DFT results

| crystal | symmetry | system | functional | remark | result |
|---|---|---|---|---|---|
| IrCu2 | P-3m1 | Pd substituting for Cu, 1 in 18 | PBEsol+DMFT | - | largest lasting magnetic moment of any d shell in the paramagnetic regime 0.023 μ_B; max. instantaneous d moment 0.659 μ_B |
| potassium pentaselenide | C2/m | (1 1 0) surface plane, t_film = 12.3 Å | r2SCAN meta-GGA | - | surface energy σ 0.2 J/m^2 |
| ordered In0.625Ga0.375Se | Pm | S_Se (site 8 of 8), 1 out of 16 | r2SCAN+D3(BJ) | - | lattice constant a 6.775 Å; b-axis length 3.905 Å; cell parameter along the c axis 16.59 Å; average distance from the impurity site to the 3 nearest atoms 2.520 Å; per-atom volume change ΔV/V0 -0.680 % |
| ZnTaTiC | - | (11-20) film, ca. 9 Å thick, in the ordered crystal's own setting, outermost Ti sites occupied by Al | GGA-PBEsol | - | calculated energy gap 0.0 eV |
| PtNi3Fe3 | I4mm | - | GGA-PBEsol | - | N(E) within ~0.4 eV of EF 1.057 states/eV per atom; spin polarization around the Fermi energy -46.19 %; maximum local spin moment 2.813 μ_B |
| ZnNiPtHf | I-4m2 | Zr_Hf, 1 out of 8 | GGA-PBEsol | - | ΔE_sub 0.1 eV |
| WReS4 | Pmmn | sheet, 3 layers | r2SCAN+rVV10 | - | workfunction 4.4 eV |
| Sn3Ni10 | P63/m | In_Sn, 1 out of 6 | HSE06 hybrid DFT | - | N(E) within ~0.4 eV of EF 0.639 states/eV per atom |
| MoRh7 | Fm-3m | neutral Mo vacancy, 32-atom cell, Mo-rich | MACE-MPA-0 (machine-learned potential) | - | formation enthalpy 1.6 eV |
| Be2BO3F | R-3c | - | HISS | - | calculated largest energy gap near the Fermi level 9.127 eV; calculated HOMO-LUMO gap 9.127 eV |
| ScTi2Ru3 | P4/mmm | Ni substituting for Ru (next to 6 Ru and 8 Ti), 1 in 12 | PET-OMat-S (machine-learned potential) | - | ΔE_sub 0.7 eV |
| chalcopyrite CuGaS2 | - | boron replacing copper, 1 out of 8 | r2SCAN+rVV10 | - | ΔE_sub 3.8 eV |
| Cs4AgAuBi2 | C2/m | - | PET-OMAD-S (machine-learned potential) | - | energy relative to the composition-weighted average of Cs2AuBi and Cs2AgBi in their Cmcm forms 1.504 meV atom⁻¹ |
| perovskite strontium ferrate(IV) | - | La_Sr, 1 out of 7 | GGA-PBEsol | - | ΔE_sub -2.6 eV |
| GaNi2Sc | Fm-3m | (1 1 0) surface plane, t_film = 10.5 Å | DFT-LDA | doubtful: it includes the strain energy of another functional's geometry | surface energy σ 1.7 J/m^2 |
| Ni4Y2GeAs3 | P-4m2 | v_Ni^{0} (site 1 of 3), supercell of 30 atoms | r2SCAN meta-GGA | - | N(E) within ~0.4 eV of EF 0.463 states/eV per atom |
| Cd2GeAs4 | Pnma | Li substituting for As (4-fold site), 1 in 16 | r2SCAN meta-GGA | - | average distance from the impurity site to the 4 nearest atoms 2.876 Å; per-atom volume change ΔV/V0 -1.295 % |
| BiInPt5 | P4/mmm | Sn_Bi, 1 out of 4 | MS-B86bl | - | N(E) within ~0.4 eV of EF 0.393 states/eV per atom |
| RhAgCuI6 | R3 | - | rVV10 | - | ΔEf -0.5 eV atom⁻¹ |
| RhAg2Cl6 | R-3 | O_i^{0}, 36-atom supercell, referenced to the pure elements | GGA-PBEsol | doubtful: it includes the strain energy of another functional's geometry | formation enthalpy 2.2 eV |
| In4CuIr | Fmmm | Ni_Cu, 1 out of 4 | HSE06 hybrid DFT | - | N(E) within ~0.4 eV of EF 0.391 states/eV per atom |
| InTi4SiC2 | P-6m2 | Ge_C, 1 out of 8 | HSE06 hybrid DFT | doubtful: it includes the strain energy of another functional's geometry | ΔE_sub 4.1 eV |
| Ti2Se3 | R-3c | - | r2SCAN+SOC | doubtful: it includes the strain energy of another functional's geometry | ΔEf -1.3 eV atom⁻¹ |
| rock-salt thulium antimonide | - | - | r2SCAN meta-GGA | - | total magnetic moment per atom 0.8 μB/atom |